Computed values

[r²SCAN] Fe5 Ga1 Zn2 (I4/mmm, no. 139): mean atomic volume = 12.4 Å^3/atom